Calculated properties

a slab model of the tetragonal Hf0.5Zr0.5O2 (112) surface (P42/nmc, free-standing, 8 cation layers) (indexed on a 3.6 × 3.6 × 5.2 Å cell, Hf and Zr in alternate planes, with 3 NH3 taken up on each face per 37 Å² cell) was studied in LDA on r2SCAN+rVV10 geometries (remark: not checked against measurements; it may have no barrier to the lower form; rough, as the bare film leaves this phase; only metastable), where its reaction energy per NH3 taken up by the bare film (negative if exothermic) equals -1.115 eV.
a free-standing (101) film of 8 cation layers cut from polar orthorhombic (Pca21) ZrO2 (polar axis c, at -1.5% biaxial strain, with 1 × (OH⁻ added on the positive face and H⁺ added on the negative face) per 36 Å² cell) was studied in PBEsol on r2SCAN+rVV10 geometries (remark: not checked against measurements; rough, as the bare film leaves this phase), where its total-energy change per pair of compensating surface charges, relative to the bare film, with H2O consumed (negative if favored) equals -2.717 eV.
Within r2SCAN+rVV10, a free-standing (001) film of 6 cation layers cut from polar orthorhombic (Pca21) HfO2 (polar axis c, with 2 × (F⁻ added on the positive face and O replaced by F on the negative face) per 26 Å² cell, faces named by its polarization as cut) (remark: not checked against measurements; the film left that phase as it relaxed, and what it became depends on the search; rough, as the bare film leaves this phase) is found to have a formation energy per surface charge pair from the bare film and HF, with H2O as byproduct (negative values are favorable) of -3.057 eV.
Within one-shot HSE06 on r2SCAN+rVV10 orbitals and geometries, a free-standing (0001) film of 2 cation layers cut from wurtzite (P63mc) ZnO (2×2 cell, with 1 × (O²⁻ added on the positive face and O²⁻ taken off on the negative face) per 36 Å² cell, faces named by its polarization as cut) (remark: not checked against measurements; the film left that phase as it relaxed, and what it became depends on the search; the phase may yet survive in DFT; rough, as the bare film leaves this phase) is found to have an energy change ΔE on adding charges to the faces of the bare film, per pair (negative if exothermic) of -0.057 eV.